Simulation summary

1. Nb6TeS [P-3], 3 + 3 superlattice: HSE06 volume 16.9 Å³ per atom